| Formula | Space group | Case | Functional | Remark | Smallest-magnitude principal value of the ²⁹Si hyperfine tensor [MHz] | Median-magnitude eigenvalue of A(²⁹Si) [MHz] | ²⁹Si A-tensor eigenvalue of greatest magnitude [MHz] |
|---|---|---|---|---|---|---|---|
| diamond cubic Si | Fd-3m | Al on Si's site next to Pt on Si's site, charge 0, spin 1/2, about C1 symmetry, nucleus: Si with 3 Si at 2.34 to 2.36 Å and 1 Al at 2.43 Å, 6.07 Å from the atom with the most spin | HSE | the isotropic part lacks core polarization | -22.2 | -22.5 | -40.6 |